Compound & Symmetry & Case & Functional & Remark & Result \\
\hline
Co$_2$GeSi & #146 & neutral germanium vacancy (site 2 of 2), periodic cell with 32 atoms & r2SCAN & doubtful: the moment doesn't fit the electron count, so bands are partly filled on this k-mesh & total spin magnetic moment of the cell 5.875 Bohr magnetons; largest atomic spin magnetic moment 0.752 Bohr magnetons \\
CoCN$_2$ & #194 & neutral nitrogen-on-carbon antisite defect, 32-atom supercell, referenced to the pure elements & PBEsol & - & formation energy E$_f$ 0.87 eV \\
CuP$_4$ & - & thin (010)-oriented layer, thickness ≈ 7 Å, As substituted for the outermost P & r2SCAN & - & vacuum work function 4.83 eV \\
Ra2SrPtO6 & Fm-3m & - & HSE06 & doubtful: it includes the strain energy of another functional's geometry & ΔE$_f$ -1.71 eV/atom \\
AlNiPtLa & #160 & neutral nickel-on-platinum antisite defect, 32-atom supercell, referenced to the pure elements & MACE-MPA-0 (machine-learned potential) & - & formation energy E$_f$ 1.27 eV \\
rhombohedral Sb$_2$Te$_3$ & - & bismuth atom occupying an antimony lattice site, substitution level 1/14 & PET-OMat-S (machine-learned potential) & doubtful: it includes the strain energy of another functional's geometry & energy of substitution -0.24 eV \\
Zn$_2$SnRb$_2$Te$_4$ & #2 & - & rev-vdW-DF2 & - & calculated largest E$_g$ near the Fermi energy 0.416 eV; calculated occupied-unoccupied gap 0.416 eV \\
ZnPt$_2$RhO$_6$ & #65 & selenium atom occupying an oxygen lattice site (4-fold site), substitution level 1/18 & PBEsol & - & electronic DOS in a window of about ±0.4 eV centered on the Fermi energy 0.303 states/eV per atom; spin polarization near the Fermi level -13.75 %; total spin magnetic moment of the cell 1.169 Bohr magnetons; largest atomic spin magnetic moment 0.281 Bohr magnetons \\